We ran DFT-r2SCAN on a Ga atom (bonded to 4 O; 3.31 Å from the defect) at an O vacancy holding two H (charge +2; as one H on metal and a hydroxyl; the missing O was bonded to 2 Ga and 1 Zn; nearest metals Ga at 1.9 Å, Ga at 2.2 Å, Zn at 2.6 Å, Ga at 3.0 Å and Ga at 3.6 Å) in amorphous In-Ga-Zn oxide (In:Ga:Zn = 1:4:1) (remark: such values missed their lab check; a learned potential made the glass; the sign means little, as η is near 1) and found that its ⁷¹Ga C_Q is -18.8 MHz and its quadrupolar asymmetry is 0.98. When a Ga atom (bonded to 5 O; 3.27 Å from the defect) (the higher in coupling of 2 such) at an O vacancy (charge 0; the missing O was bonded to 3 Ga; nearest metals Ga at 1.5 Å, Ga at 1.5 Å, Ga at 2.4 Å, Ga at 2.9 Å and Ga at 3.3 Å) in amorphous GaZnO_x (Ga/Zn = 5/1) is calculated with DFT-r2SCAN (remark: such values missed their lab check; a learned potential made the glass), the ⁷¹Ga C_Q is 21.0 MHz and the quadrupolar asymmetry is 0.75. When a Ga atom (bonded to 5 O at 1.88 to 2.02 Å) in amorphous InGaO_x (In/Ga = 1/5) (no defects, quench #4) is calculated with DFT-r2SCAN (remark: such values missed their lab check; a learned potential made the glass), the ⁷¹Ga C_Q is -7.7 MHz and the quadrupolar asymmetry is 0.68. When a Ga atom (bonded to 4 O at 1.82 to 1.93 Å) in amorphous GaZnO_x (Ga/Zn = 2/1) (no defects, quench #4) is calculated with DFT-r2SCAN (remark: such values missed their lab check; a learned potential made the glass), the ⁷¹Ga C_Q is -23.1 MHz and the quadrupolar asymmetry is 0.62. When a Ga atom (bonded to 4 O at 1.81 to 1.92 Å) (the lower in coupling of 2 such) in amorphous InGaZnO_x (In/Ga/Zn molar ratio 2/3/1) (no defects, quench #8) is calculated with HSE06 on r²SCAN geometries (remark: such values missed their lab check; a learned potential made the glass), the ⁷¹Ga C_Q is 22.9 MHz. We ran DFT-r2SCAN on a Ga atom (bonded to 4 O; 3.42 Å from the defect) at an O vacancy holding one H (charge +1; as H on metal; the missing O was bonded to 1 In, 2 Ga and 1 Zn; nearest metals Ga at 1.8 Å, In at 2.0 Å, Ga at 2.6 Å, Zn at 3.1 Å and Ga at 3.2 Å) in amorphous InGaZnO_x (In/Ga/Zn molar ratio 3/2/1) (remark: such values missed their lab check; a learned potential made the glass; the sign means little, as η is near 1) and found that its ⁷¹Ga C_Q is 10.5 MHz and its quadrupolar asymmetry is 1. We ran DFT-r2SCAN on a Ga atom (bonded to 4 O; 3.83 Å from the defect) at an O vacancy with one H 2.2 Å away (charge -1; as H on metal; the missing O was bonded to 2 Ga and 2 Zn; the metals nearest to the vacant site are Ga at 1.4 Å, Ga at 1.6 Å, Zn at 2.1 Å, Zn at 2.6 Å and Zn at 2.7 Å) in amorphous GaZnO_x (Ga/Zn = 1/1) (remark: such values missed their lab check; a learned potential made the glass; metals trap two of the electrons) and found that its ⁷¹Ga C_Q is 23.7 MHz and its quadrupolar asymmetry is 0.78. When a Ga atom (bonded to 4 O; 3.67 Å from the defect) at an O vacancy (charge +2; the missing O was bonded to 1 In and 2 Ga; nearest metals In at 2.1 Å, Ga at 2.2 Å, Ga at 2.4 Å, Ga at 3.0 Å and Ga at 3.7 Å) in amorphous InGaO_x (In/Ga = 1/2) is calculated with HSE06 on r²SCAN geometries (remark: such values missed their lab check; a learned potential made the glass; includes a lasting rearrangement of the glass), the ⁷¹Ga C_Q is -13.5 MHz. When a Ga atom (bonded to 4 O; to 5 O without the defect; 2.36 Å from the defect) at an O vacancy (charge +2; the missing O was bonded to 3 Ga; nearest metals Ga at 2.4 Å, Ga at 2.7 Å, Ga at 2.8 Å, Ga at 3.0 Å and Ga at 3.0 Å) in a-Ga₂O₃ is calculated with DFT-r2SCAN (remark: such values missed their lab check; a learned potential made the glass), the ⁷¹Ga C_Q is -13.0 MHz and the quadrupolar asymmetry is 0.52. We ran HSE06 on r²SCAN geometries on a Ga atom (with a share of the trapped electrons; neighbours O at 1.85, 1.85 and 1.88 Å; nearest metal In at 2.64 Å; 2.77 Å from the defect) at interstitial H (charge -1; as a hydroxyl; nearest metals In at 2.5 Å, In at 2.7 Å, In at 2.7 Å, In at 2.7 Å and In at 2.8 Å) in amorphous InGaO_x (In/Ga = 2/1) (remark: such values missed their lab check; a learned potential made the glass; metals trap two of the electrons, and in HSE06 such forms are almost never as stable as charge +1; includes a lasting rearrangement of the glass) and found that its ⁷¹Ga C_Q is 8.5 MHz and its quadrupolar asymmetry is 0.57. When a Ga atom (bonded to 4 O; to 5 O without the defect; 4.00 Å from the defect) at an O vacancy holding one H (charge -1; as H on metal; the missing O was bonded to 2 Ga and 1 Zn; nearest metals Ga at 1.4 Å, Ga at 2.1 Å, Zn at 2.6 Å, Ga at 2.9 Å and Ga at 3.1 Å) in amorphous In-Ga-Zn oxide (In:Ga:Zn = 1:2:1) is calculated with HSE06 on r²SCAN geometries (remark: such values missed their lab check; a learned potential made the glass; it may ionize in a larger cell; metals trap two of the electrons, and in HSE06 such forms are almost never as stable as charge +1), the ⁷¹Ga C_Q is 15.5 MHz. We ran LAK on r²SCAN geometries on a Ga atom (bonded to 4 O; 3.79 Å from the defect) at an O vacancy with one H 3.6 Å away (charge -1; as H on metal; the missing O was bonded to 2 In and 1 Zn; the metals nearest to the vacant site are Zn at 1.4 Å, Ga at 1.5 Å, In at 2.4 Å, Zn at 2.9 Å and Zn at 3.5 Å) in amorphous InGaZnO4 (cooled at 3 K/ps) (remark: such values missed their lab check; a learned potential made the glass; metals trap two of the electrons, and in HSE06 such forms are almost never as stable as charge +1) and found that its ⁷¹Ga C_Q is 12.5 MHz. We ran LAK on r²SCAN geometries on a Ga atom (neighbours O at 1.79, 1.80, 1.85 and 1.87 Å; nearest metal Zn at 3.21 Å; 2.52 Å from the defect) at interstitial H (charge +1; as a hydroxyl; nearest metals Zn at 2.5 Å, Ga at 2.5 Å, Zn at 2.6 Å, Zn at 2.9 Å and Zn at 3.1 Å) in amorphous GaZnO_x (Ga/Zn = 1/2) (remark: such values missed their lab check; a learned potential made the glass) and found that its ⁷¹Ga C_Q is -11.9 MHz and its quadrupolar asymmetry is 0.88.